First-principles data

Calculations on an oxygen substitutional on arsenic in zinc blende BAs (Q = -1 e, N_unpaired = 2, off-site relaxation of O, free-carrier scattering omitted, N_defect = 1 x 10^20 cm^-3) with PBEsol (partly with r2SCAN force constants) + T-matrix and Boltzmann transport (remark: the same calculation in r2SCAN missed its lab check on dopants that give free carriers; leaves out scattering by the defect's spin or reorientation; from a small supercell, whose images affect the defect strongly) yield a thermal conductivity (lattice part, 200 K) of 153 W/(m K), a thermal conductivity (lattice part, 400 K) of 92.8 W/(m K) and a thermal conductivity (lattice part, 600 K) of 73.8 W/(m K).
With r2SCAN + T-matrix and Boltzmann transport, we obtain for Al on Ga's site in zinc-blende GaP (F-43m) (neutral, 1e20 defects/cm³) (remark: this method missed its lab check) a thermal conductivity (lattice part, 200 K) of 116 W/(m K), a thermal conductivity (lattice part, 400 K) of 57.5 W/(m K) and a thermal conductivity (lattice part, 600 K) of 36.9 W/(m K).
Calculations on a vacancy on In's site in ZnInGaO4 (R3m) (ordered model, charge -3, no free-carrier scattering, 1e20 defects/cm³, averaged over directions) with r2SCAN + T-matrix and Boltzmann transport (remark: this method missed its lab check on dopants that give free carriers; the defect's scattering is probably a little low; the real, disordered material conducts heat much less well; a lower structure may have been missed; this charge state may not be the stable one) yield a thermal conductivity (lattice part, 200 K) of 24.6 W/(m K), a thermal conductivity (lattice part, 400 K) of 12.7 W/(m K) and a thermal conductivity (lattice part, 600 K) of 8.80 W/(m K).
With HSE06 (partly with r2SCAN force constants) + T-matrix and Boltzmann transport, we obtain for an iron substitutional on germanium in zinc blende GeSi (F-43m) (ordered structure, neutral charge state, defect concentration 1×10²⁰ cm⁻³) (remark: the same calculation in r2SCAN missed its lab check; from a small supercell, whose images affect the defect strongly; the real, disordered material conducts heat much less well) a thermal conductivity (lattice part, 200 K) of 116 W/(m K), a thermal conductivity (lattice part, 400 K) of 65.5 W/(m K) and a thermal conductivity (lattice part, 600 K) of 47.0 W/(m K).
Calculations on Ge on Si's site in 3C-SiC (F-43m) (neutral, 1e20 defects/cm³) with HSE06 (partly with r2SCAN force constants) + T-matrix and Boltzmann transport (remark: the same calculation in r2SCAN missed its lab check; may not be converged in the phonon mesh) yield a thermal conductivity (lattice part, 200 K) of 400 W/(m K), a thermal conductivity (lattice part, 400 K) of 209 W/(m K) and a thermal conductivity (lattice part, 600 K) of 146 W/(m K).
With PBEsol (partly with r2SCAN force constants) + T-matrix and Boltzmann transport, we obtain for a molybdenum substitutional on aluminum in cubic AlAs (1 × 10^20 defects per cm^3, each with charge +1 and 2 unpaired electrons, no phonon scattering by free carriers) (remark: the same calculation in r2SCAN missed its lab check on dopants that give free carriers; the defect's scattering is probably a little low; leaves out scattering by the defect's spin or reorientation) a thermal conductivity (lattice part, 200 K) of 45.6 W/(m K), a thermal conductivity (lattice part, 400 K) of 26.0 W/(m K) and a thermal conductivity (lattice part, 600 K) of 18.2 W/(m K).
Calculations on a scandium substitutional on aluminum in wurtzite AlN (direction-averaged, at a neutral defect density of 1e20 cm^-3) with r2SCAN + T-matrix and Boltzmann transport (remark: this method missed its lab check) yield a thermal conductivity (lattice part, 200 K) of 320 W/(m K), a thermal conductivity (lattice part, 400 K) of 148 W/(m K) and a thermal conductivity (lattice part, 600 K) of 98.7 W/(m K).
With r2SCAN + T-matrix and Boltzmann transport, we obtain for chlorine on a lattice site in c-Si (+1 charge state, 1 × 10²⁰ defects per cm³, excluding phonon scattering by free carriers) (remark: this method missed its lab check on dopants that give free carriers; rough, as its electronic state depends on the k-points; rough, as an atom is too loosely held to be harmonic; its structure depends on the supercell's size) a thermal conductivity (lattice part, 200 K) of 79.4 W/(m K), a thermal conductivity (lattice part, 400 K) of 47.6 W/(m K) and a thermal conductivity (lattice part, 600 K) of 35.0 W/(m K).